First-principles data

HISS+SOC predicts that IrPt4NiSi4 (space group Pm) has a calculated band gap of 0.00 eV.
HSE06 hybrid DFT gives the (010) surface of TaVWSi6 (space group Fmm2) (7.9 Å film) a calculated band gap of 0.00 eV.